Simulation summary

## Ti2CuC [P63/mmc, no. 194]
r²SCAN results
crystal density: 5.514 g/cm3
mean NN distance: 2.261 Å
lattice parameter a: 3.014 Å
c-axis lattice parameter: 13.12 Å
mean Ti-site bond distance (CN = 3): 2.108 Å

## Hf2GaZn3 [R-3m, no. 166]
r²SCAN results
crystal density: 10.67 g/cm3
mean NN distance: 2.716 Å
lattice parameter a: 5.126 Å
c-axis lattice parameter: 12.78 Å
mean Zn-site bond distance (CN = 6): 2.573 Å

## NbWGe2Si2 [Cmmm, no. 65]
r²SCAN results
crystal density: 8.948 g/cm3
mean NN distance: 2.669 Å
lattice parameter a: 4.675 Å
b-axis lattice constant: 8.149 Å
c-axis lattice parameter: 4.659 Å
mean Nb-site bond distance (CN = 10): 2.703 Å

## W2Al2SO7 [Imm2, no. 44]
r²SCAN results
crystal density: 6.990 g/cm3
mean NN distance: 1.864 Å
lattice parameter a: 5.867 Å
b-axis lattice constant: 6.447 Å
c-axis lattice parameter: 7.106 Å
average distance from O to its 3 nearest neighbors: 2.006 Å

## ZrTa [P4/nmm, no. 129]
r²SCAN results
crystal density: 10.99 g/cm3
mean NN distance: 2.900 Å
lattice parameter a: 3.375 Å
c-axis lattice parameter: 7.223 Å
mean Ta-site bond distance (CN = 13): 3.075 Å

## Ag2TiS3 [Cc]
HSE results
crystal density: 4.325 g/cm3
mean NN distance: 2.342 Å
lattice parameter a: 6.813 Å
b-axis lattice constant: 12.27 Å
c-axis lattice parameter: 6.927 Å
lattice angle β of the conventional cell: 107.3 degrees

## NbZr2C [Cmcm, no. 63]
r²SCAN results
crystal density: 7.121 g/cm3
mean NN distance: 2.359 Å
lattice parameter a: 3.161 Å
b-axis lattice constant: 11.00 Å
c-axis lattice parameter: 7.712 Å
mean Zr-site bond distance (CN = 5): 2.692 Å

## MgHfN2 [Pnma]
r²SCAN results
crystal density: 7.427 g/cm3
mean NN distance: 2.087 Å
lattice parameter a: 6.358 Å
b-axis lattice constant: 4.404 Å
c-axis lattice parameter: 7.372 Å
minimum distance from Mg to any other atom: 2.119 Å